DFT results

Calculations on CaCu (No. 166) with rev-vdW-DF2 (remark: doubtful) yield an average Fermi velocity of 4.882 10⁵ m/s. Calculations on hcp Sn (P63/mmc) with HISS (remark: doubtful) yield an average Fermi velocity of 15.29 10⁵ m/s.